Computed values

We ran r2SCAN+SOC on a Pt-on-Ru substitution (Pt(Ru)) in post-perovskite CaRuO3 (substituted fraction x = 1/6) and found that its density of electronic states g(E) within roughly 0.4 eV on either side of the Fermi level is 0.566 states/eV per atom.
We ran DFT-PBEsol on a La-on-Sr substitution (La(Sr)) (12-fold site) in Sr3Pt4Ge2 in #12 (substituted fraction x = 1/9) and found that its density of electronic states g(E) within roughly 0.4 eV on either side of the Fermi level is 0.440 states/eV per atom.
We ran optB86b-vdW on an Ag-on-Ir substitution (Ag(Ir)) in Y2IrSi2 in #12 (substituted fraction x = 1/6) and found that its density of electronic states g(E) within roughly 0.4 eV on either side of the Fermi level is 0.611 states/eV per atom.
When Ag5Cu in Amm2 is calculated with vdW-DF3-opt2, the density of electronic states g(E) within roughly 0.4 eV on either side of the Fermi level is 0.280 states/eV per atom.
We ran DFT-r2SCAN on an Au-on-Ag substitution (Au(Ag)) in Sr2YAg2 in #127 (substituted fraction x = 1/12) and found that its density of electronic states g(E) within roughly 0.4 eV on either side of the Fermi level is 0.828 states/eV per atom.
We ran DFT-PBEsol on a Mo-on-Mn substitution (Mo(Mn)) (next to 1 Fe, 1 Mn, 8 Ni and 2 Pt) in Mn2Fe3Pt3Ni8 in #6 (substituted fraction x = 1/4) and found that its density of electronic states g(E) within roughly 0.4 eV on either side of the Fermi level is 0.984 states/eV per atom, its DOS spin polarization near EF is -23.86 %, its total spin moment ms of the cell is 35.52 μ_B and its largest single-site spin moment (m_max) is 3.340 μ_B.
We ran HSEsol on Ta3WO6 in #146 (remark: doubtful: the cells may differ in a second way, such as a distortion that only some of them made, so their differences needn't come from the stated change) and found that its density of electronic states g(E) within roughly 0.4 eV on either side of the Fermi level is 0.384 states/eV per atom.
We ran OFR2 on HfNb4MoN6 in #146 and found that its density of electronic states g(E) within roughly 0.4 eV on either side of the Fermi level is 0.200 states/eV per atom.
When Ba5Sr5Mg2 in #12 is calculated with DFT-HSE06, the density of electronic states g(E) within roughly 0.4 eV on either side of the Fermi level is 1.175 states/eV per atom.
When Ti5Al11 in #99 is calculated with DFT-HSE06, the density of electronic states g(E) within roughly 0.4 eV on either side of the Fermi level is 0.307 states/eV per atom.
When an In-on-Sb substitution (In(Sb)) in La5Ir2Sb in #69 (substituted fraction x = 1/4) is calculated with DFT-PBEsol, the density of electronic states g(E) within roughly 0.4 eV on either side of the Fermi level is 0.945 states/eV per atom.
We ran DFT-PBEsol on a Zn-on-Al substitution (Zn(Al)) (site 2 of 4) in TiWPt2Al4 in #25 (substituted fraction x = 1/16) and found that its density of electronic states g(E) within roughly 0.4 eV on either side of the Fermi level is 0.556 states/eV per atom.
We ran DFT-r2SCAN on a Ga-on-B substitution (Ga(B)) in Ca3IrNi6B2 in #12 (substituted fraction x = 1/6) and found that its density of electronic states g(E) within roughly 0.4 eV on either side of the Fermi level is 0.546 states/eV per atom.
When LuCu6O8 in #139 is calculated with BEEF-vdW, the density of electronic states g(E) within roughly 0.4 eV on either side of the Fermi level is 0.478 states/eV per atom.
We ran DFT-PBEsol on Br substituting for O in NiRh2O4 in I41/amd (1 in 16) and found that its density of electronic states g(E) within roughly 0.4 eV on either side of the Fermi level is 0.548 states/eV per atom, its DOS spin polarization near EF is -65.53 %, its total spin moment ms of the cell is 7 μ_B and its largest single-site spin moment (m_max) is 1.247 μ_B.
We ran PBEsol+SOC on A15 V3Pd in Pm-3n and found that its density of electronic states g(E) within roughly 0.4 eV on either side of the Fermi level is 1.352 states/eV per atom.
When BiSbAs2 in #6 is calculated with vdW-DF2, the density of electronic states g(E) within roughly 0.4 eV on either side of the Fermi level is 0.138 states/eV per atom.
We ran BEEF-vdW on Ag7Cu2 in #12 and found that its density of electronic states g(E) within roughly 0.4 eV on either side of the Fermi level is 0.276 states/eV per atom.
When a Ge-on-Si substitution (Ge(Si)) (site 2 of 2) in Ti5Si4 in #92 (substituted fraction x = 1/16) is calculated with TM, the density of electronic states g(E) within roughly 0.4 eV on either side of the Fermi level is 0.626 states/eV per atom.
When a neutral vacant Pt site (Va(Pt)) (next to 4 Ag and 8 Pt) in Pt3Ag5 in #123 (32-site supercell) is calculated with TM, the density of electronic states g(E) within roughly 0.4 eV on either side of the Fermi level is 0.681 states/eV per atom.
We ran HISS on Al substituting for In in PdNi4In in F-43m (1 in 4) and found that its density of electronic states g(E) within roughly 0.4 eV on either side of the Fermi level is 0.522 states/eV per atom.
We ran r2SCAN+SOC on the neutral Zr self-interstitial (Zr(i)) in Zr5Ge2Sb in #69 (32-site supercell) and found that its density of electronic states g(E) within roughly 0.4 eV on either side of the Fermi level is 0.700 states/eV per atom.
When an In-on-Ag substitution (In(Ag)) in NbMo5PtAg in #25 (substituted fraction x = 1/4) is calculated with DFT-PBEsol, the density of electronic states g(E) within roughly 0.4 eV on either side of the Fermi level is 0.966 states/eV per atom.
We ran DFT-r2SCAN on Nb substituting for Mo in alpha-MoB2 in P6/mmm (25% Nb) and found that its density of electronic states g(E) within roughly 0.4 eV on either side of the Fermi level is 0.426 states/eV per atom.
When a Ga-on-Ir substitution (Ga(Ir)) in A15 Nb3Ir (doped with 25% gallium) is calculated with MS-B86bl, the density of electronic states g(E) within roughly 0.4 eV on either side of the Fermi level is 0.857 states/eV per atom.
We ran DFT-r2SCAN on Sb substituting for W in WAl5 in P6322 (1 in 8) and found that its density of electronic states g(E) within roughly 0.4 eV on either side of the Fermi level is 0.303 states/eV per atom.
We ran MS-PBEl on La2Rh2Au in #127 and found that its density of electronic states g(E) within roughly 0.4 eV on either side of the Fermi level is 0.601 states/eV per atom.
When a Ba-on-Sr substitution (Ba(Sr)) in Sr2PdIn2Sn4 in #139 (substituted fraction x = 1/8) is calculated with r2SCAN+SOC, the density of electronic states g(E) within roughly 0.4 eV on either side of the Fermi level is 0.467 states/eV per atom.
We ran HSE06+D3(BJ) on Fe2Te in #164 and found that its density of electronic states g(E) within roughly 0.4 eV on either side of the Fermi level is 0.196 states/eV per atom, its DOS spin polarization near EF is -69.49 % and its largest single-site spin moment (m_max) is 3.068 μ_B.
We ran r2SCAN+SOC on TaIrCoAl in P4mm and found that its density of electronic states g(E) within roughly 0.4 eV on either side of the Fermi level is 0.593 states/eV per atom.
When a Ru-on-Co substitution (Ru(Co)) in cubic Laves phase NbCo2 (substituted fraction x = 1/16) is calculated with r2SCAN+rVV10, the density of electronic states g(E) within roughly 0.4 eV on either side of the Fermi level is 1.407 states/eV per atom.
When a neutral Sb antisite on the Pd site (Sb(Pd)) (site 2 of 2) in Pd6InSb in #187 (24-site supercell) is calculated with HSEsol, the density of electronic states g(E) within roughly 0.4 eV on either side of the Fermi level is 0.356 states/eV per atom.